Simulation summary

According to PBEsol, KNa8V3O3S9 (space group P21) has a magnetization M of 0.00 μB/atom.

At the r2SCAN+rVV10 level, Na2ZnI4 (space group Pnma) (window: 120 400) shows a wavenumber of the most intense Raman band in the 120–400 cm⁻¹ region of 123 1/cm, a Raman efficiency of the most intense line between 120 and 400 cm⁻¹ of 191.8 10⁻⁹ per cm and steradian, a total Raman dS/dΩ (non-LO modes, 120–400 cm⁻¹) of 236.0 10⁻⁹ per cm and steradian, a Raman area ratio A<sub>peak</sub>/A<sub>total</sub> (strongest peak within 120–400 cm⁻¹ over full spectrum) of 34 % and a highest zone-centre vibrational wavenumber excluding the longitudinal-optical (LO) shift of 194 1/cm.

At the r²SCAN level, trigonal Zn<sub>2</sub>SrF<sub>6</sub> (space group P-31m) shows a cell volume per atom of 14.1 Å³ per atom.

At the r2SCAN+rVV10 level, orthorhombic NaSi<sub>2</sub>N<sub>3</sub> (space group Cmc2<sub>1</sub>) shows a ρ of 3.20 g cm⁻³, an energy above the lowest-energy combination of other phases of -137 meV per atom and an energy of cohesion of 5.47 eV per atom.

At the r2SCAN+rVV10 level, LiZr4S7 (space group P-3m1) shows a cell volume per atom of 20.1 Å³ per atom.

Experimentally, B6O (R-3m) has a density of 2.601 g/cm³. According to r²SCAN, alpha-B<sub>6</sub>O has a ρ of 2.62 g cm⁻³, an energy above the lowest-energy combination of other phases of -40 meV per atom and an energy of cohesion of 6.43 eV per atom.

According to r2SCAN+rVV10, tetragonal Hg<sub>2</sub>SbI (space group I-42d) has a magnetization M of 0.00 μB/atom.

According to r2SCAN+rVV10, monoclinic NbTaSiTe<sub>4</sub> (space group P2<sub>1</sub>) has a highest directional κ<sub>L</sub> at 300 K (r2SCAN+vdW) of 17.8 W/(m K).

According to a thermal average over PBEsol's bands (fitted to HSE06's, with spin-orbit coupling), wurtzite BeTe (carriers: holes) has a hole conductivity effective mass (HSE06 bands) of 0.388 m_e.

According to r²SCAN, Gd2W4O15 (space group P21/c) (remark: the magnetic order is undecided) has a magnetization M of 0.00 μB/atom.

At the r²SCAN level, the (103) surface of GeSiC2 (space group P-4m2) (remark: may be polar) shows a surface energy γ of 2.94 J m-2.

At the Boltzmann equation in PET-OMAD, on a structure that the potential relaxed and DFT didn't level, half-Heusler CoZrAs (temperature: 300) shows a relative weight of the Wigner coherence term in κ<sub>lat</sub> at 300 K (BTE with an ML interatomic potential) of 0.53 %, a four-phonon scattering fraction for heat-carrying phonons at 300 K (BTE, MLIP) of 7.4 %, a Λ<sub>50</sub> at 300 K (phonon BTE, MLIP) of 33.5 nm, a 300 K lattice thermal conductivity (LTC) along a from the Peierls–Boltzmann equation using a machine-learned potential of 17.70 W/(m K), a lattice thermal conductivity along the b axis at 300 K from the Boltzmann transport equation with a machine-learning potential of 17.70 W/(m K) and a lattice thermal conductivity along the c axis at 300 K (BTE, MLIP) of 17.70 W/(m K).